First-principles data

Mg2PCl (space group P-6m2)
functional: PET-OMat-S (machine-learned potential)
lowest q = 0 optical phonon frequency ν_opt (minus sign if imaginary): 96.57 1/cm

Ti2PbSrO6 (space group I-42m)
functional: PBE
lowest q = 0 optical phonon frequency ν_opt (minus sign if imaginary): -169.9 1/cm

Cu2ClBr (space group P3m1)
functional: optB88-vdW
lowest q = 0 optical phonon frequency ν_opt (minus sign if imaginary): -29.66 1/cm

willemite-II silicon nitride, +3% (001) biaxial strain
functional: PBE
lowest q = 0 optical phonon frequency ν_opt (minus sign if imaginary): 267.1 1/cm
mean electronic dielectric constant ε∞: 4.795
observed: unstrained Si3N4 (amorphous): electronic permittivity 3.8

CuAu-ordered Ga2PAs (space group P-4m2)
functional: PET-OMat-S (machine-learned potential)
lowest q = 0 optical phonon frequency ν_opt (minus sign if imaginary): 83.63 1/cm

rutile tin dioxide (space group P4_2/mnm), -1% (110) biaxial strain
functional: AM05
lowest q = 0 optical phonon frequency ν_opt (minus sign if imaginary): 92.66 1/cm

Zn3V (space group Pm-3m), -4.5% (001) biaxial strain
functional: SevenNet-0 (machine-learned potential)
lowest q = 0 optical phonon frequency ν_opt (minus sign if imaginary): 120.2 1/cm

bismuth oxyselenide (space group I4/mmm), +1.6% (001) biaxial strain
functional: PBEsol
lowest q = 0 optical phonon frequency ν_opt (minus sign if imaginary): 27.95 1/cm